monoclinic BaBiO3 (C2/m, no. 12), -1% biaxial strain in the (001) plane by r2SCAN -> longest distance from O to its first shell of neighbours 2.295 Å, strain normal to the (001) plane 0.934 %
baddeleyite-type HfO2, -2.4% uniaxial strain along [100] by r2SCAN -> longest distance from O to its first shell of neighbours 2.230 Å, mean transverse strain 0.559 %
post-perovskite MgGeO3 by r2SCAN -> longest distance from O to its first shell of neighbours 2.030 Å
indium oxide (In2O3) (Pbcn, no. 60), +0.75% uniaxial strain along [010] by r2SCAN -> longest distance from O to its first shell of neighbours 2.291 Å, mean transverse strain -0.235 %
NiSbO2 (C2221, no. 20), +1% uniaxial strain along [100] by r2SCAN -> longest distance from O to its first shell of neighbours 2.273 Å, mean transverse strain -0.372 %
NO2 (P-1), at 2 GPa by HSE06+D3 -> longest distance from O to its first shell of neighbours 1.188 Å
R-Nb2O5 (C2/m, no. 12), +5.4% shear strain between [010] and [001] by r2SCAN -> longest distance from O to its first shell of neighbours 2.197 Å
W2InGaO8 (Imm2), at 1.5 GPa by r2SCAN -> longest distance from O to its first shell of neighbours 2.178 Å, change in volume -0.682 %
GaTaO4 (Cmmm), +3% uniaxial strain along [010] by HSE06 -> longest distance from O to its first shell of neighbours 2.145 Å, mean transverse strain -0.396 %
magnesium tin oxide (MgSnO3) (P21/m, no. 11), +1.5% biaxial strain in the (001) plane by r2SCAN+D3(BJ) -> longest distance from O to its first shell of neighbours 2.218 Å, strain normal to the (001) plane -1.116 %
β-SeO2, +1.6% biaxial strain in the (001) plane by r2SCAN+D3(BJ) -> longest distance from O to its first shell of neighbours 1.816 Å
strontium tantalum oxide (Sr2Ta2O7) (Cmcm, no. 63), at 10 GPa by r2SCAN -> longest distance from O to its first shell of neighbours 2.117 Å, change in volume -6.912 %
SiO2 (P21/c, no. 14), -0.75% biaxial strain in the (100) plane by r2SCAN -> longest distance from O to its first shell of neighbours 1.614 Å, strain normal to the (100) plane -1.718 %
strontium oxide (SrO2) (C2/c, no. 15), -2.25% biaxial strain in the (001) plane by r2SCAN -> longest distance from O to its first shell of neighbours 1.497 Å, strain normal to the (001) plane 1.863 %
ordered Mg0.75Zn0.25O (Cmmm, no. 65), at 8 GPa by r2SCAN -> longest distance from O to its first shell of neighbours 2.105 Å, change in volume -4.081 %
strontium scandium indium oxide (Sr2Sc3InO8) (Cm, no. 8), +1.5% biaxial strain in the (100) plane by HSE06 -> longest distance from O to its first shell of neighbours 2.313 Å, strain normal to the (100) plane -1.173 %
potassium rubidium silver oxide (KRbAg2O4) (Amm2, no. 38), at 5 GPa by r2SCAN -> longest distance from O to its first shell of neighbours 1.999 Å, change in volume -17.87 %
MgAl2O4 (Cmcm), +2.25% uniaxial strain along [100] by r2SCAN -> longest distance from O to its first shell of neighbours 2.025 Å, mean transverse strain -0.267 %
perovskite LaLuO3, -1% uniaxial strain along [100] by r2SCAN -> longest distance from O to its first shell of neighbours 2.525 Å, mean transverse strain 0.319 %
Si2N2O (Cmc21), -1.5% uniaxial strain along [001] by r2SCAN -> longest distance from O to its first shell of neighbours 1.626 Å, mean transverse strain 0.167 %
YInGe2O7 (C2, no. 5), -2% biaxial strain in the (001) plane by r2SCAN -> longest distance from O to its first shell of neighbours 1.757 Å, strain normal to the (001) plane 2.241 %
silver manganese oxide (AgMnO2) (C2/m, no. 12), +1% biaxial strain in the (100) plane by r2SCAN (remark: not the ground state) -> longest distance from O to its first shell of neighbours 2.254 Å, strain normal to the (100) plane -1.213 %
ZrGeO4 (Cmmm, no. 65), -0.75% biaxial strain in the (001) plane by HSE06 -> longest distance from O to its first shell of neighbours 2.099 Å, strain normal to the (001) plane 0.515 %
Ba2Bi2O2S3 (C2/m, no. 12), -0.75% biaxial strain in the (100) plane by r2SCAN -> longest distance from O to its first shell of neighbours 2.065 Å, strain normal to the (100) plane 0.533 %